DFT results

r2SCAN meta-GGA predicts that a (1 3 1) slab of TiCoB3 (space group Cmcm, no. 63) (no spin) has a specific surface energy of 2.89 J/m2.
r2SCAN meta-GGA predicts that the (101) surface of ScGeO (space group P4/nmm) has a specific surface energy of 0.87 J/m2.
r2SCAN meta-GGA gives a (1 0 0) slab of Mg3Al2 (space group P4132, no. 213) a specific surface energy of 0.85 J/m2.
r2SCAN meta-GGA predicts that a (2 1 0) slab of FeSi-type PtGa has a specific surface energy of 1.30 J/m2.
r2SCAN meta-GGA predicts that a (3 1 -1) slab of Hf3ZrN (space group Cm, no. 8) has a specific surface energy of 1.98 J/m2.
r2SCAN meta-GGA predicts that a (0 0 1) slab of Fe5Ga2Si (space group P4/mmm, no. 123) has a specific surface energy of 1.81 J/m2.
r2SCAN meta-GGA predicts that the (11-22) surface of CaPd2Cu3 (space group P6/mmm) has a specific surface energy of 1.51 J/m2.
r2SCAN+rVV10 predicts that a (1 1 1) slab of tetraarsenic triselenide (As4Se3) (space group Pnma, no. 62) has a specific surface energy of 0.16 J/m2.
r2SCAN meta-GGA predicts that a (1 1 0) slab of Ti3Cu4 (space group I4/mmm, no. 139) has a specific surface energy of 1.96 J/m2.
r2SCAN meta-GGA predicts that the (112) surface of PbCuO2 (space group Imma) has a specific surface energy of 0.67 J/m2.
r2SCAN meta-GGA predicts that a (1 0 0) slab of RbInTe2 (space group I4/mcm, no. 140) has a specific surface energy of 0.19 J/m2.
r2SCAN+rVV10 gives a (0 2 1) slab of Rb3(SH)S (space group P21/c, no. 14) (remark: perhaps lowered by a distortion) a specific surface energy of 0.31 J/m2.
r2SCAN meta-GGA gives the (10-10) surface of Pt3Be2 (space group P-3m1) a specific surface energy of 2.18 J/m2.
r2SCAN meta-GGA predicts that a (1 0 2) slab of NbVO5 (space group P4/nmm, no. 129) has a specific surface energy of 0.50 J/m2.
r2SCAN meta-GGA gives a (0 2 1) slab of TiTaN (space group Cmmm, no. 65) a specific surface energy of 2.42 J/m2.
r2SCAN+rVV10 gives a (1 0 0) slab of wittichenite (BiCu3S3) a specific surface energy of 0.58 J/m2.